Calculated properties

| Formula | Space group | Case | experiment | Theory | Remark | Result |
|---|---|---|---|---|---|---|
| NiAs2O6 | P-31m | - | - | r²SCAN | - | bulk modulus 177 GPa |
| Si3As2H6 | I-43m | - | - | r²SCAN | - | volume 19.0 Å³/atom |
| Cs2NiTeS2 | P21/m | - | - | HSE06 | - | calculated least direct gap 2.07 eV; calculated band gap with spin-orbit coupling 2.07 eV |
| LiPr2TaO6 | P21/c | - | - | HSE06 | 4f levels left out | calculated band gap 5.52 eV |
| HgAs2O6 | P-31m | (10-12) surface plane | - | band alignment in G0W0 (on r²SCAN's bands) | - | ionisation energy by G0W0 8.99 eV; electron affinity by G0W0 5.87 eV |
| TaSi2 | I4/mmm | - | - | r²SCAN | - | net magnetic moment 0.00 μB/atom |
| NaNdSe2 | R-3m | (10-14) surface plane | - | r²SCAN+rVV10 | - | surface energy 0.53 J/m2 |
| Mg4B6O13 | I-43m | - | - | a calculation of effective masses (r²SCAN on HSE06's structure, without spin-orbit coupling) | - | density-of-states mass of the electrons 0.62 mₑ; density-of-states mass of the holes 19.44 mₑ; mean hole mass 6.31 mₑ; electrons' least distance to the next band, among the states near their edge 3.52 eV; electron mass in the lightest direction 0.63 mₑ; electron mass in the heaviest direction 0.63 mₑ |
| Mg6Se5S | C2/m | (131) surface plane | - | r²SCAN | - | surface energy 0.40 J/m2 |
| Ba2Ga2Se5 | Pbca | - | - | r²SCAN+rVV10 | - | density 5.20 g/cm³; energy above competing phases -3 meV/atom; cohesive energy 4.20 eV/atom |
| CuHfF7 | P21 | double counting: following, kelvin: 600 | - | r²SCAN+DMFT at 600 K with no U on the anions | - | magnetic ions' share of the states at the poorer edge of the gap by DMFT, taken as 0 if there is no gap or a wide band sets it 24 % |
| MgF2 | Pbcn | - | MgF2 (P42/mnm): optical gap = 11.8 eV (single crystal, approximate one-photon absorption edge) | HSE06 | - | calculated least direct gap 9.66 eV |
| CeYAl2O6 | R32 | - | - | r²SCAN+U | the magnetic order is undecided | largest atomic moment 0.94 μB; magnetisation 0.11 T; lead of parallel spins over the best other order 0.0 meV per magnetic atom |
| GaAsO3 | P6322 | - | - | HSE06 | - | calculated band gap 4.93 eV |
| PtCd | Pmma | (001) surface plane | - | r²SCAN | - | work function 4.56 eV |
| ordered In0.5Al0.5P | Pna21 | - | In0.5Al0.5P (alloy, F-43m): smallest direct gap = 2.61 eV (film, 6e+17 carriers per cm³, p-type cladding layer in laser structure, photoreflectance) | evGW0 from r²SCAN | - | least direct gap by evGW0 2.85 eV |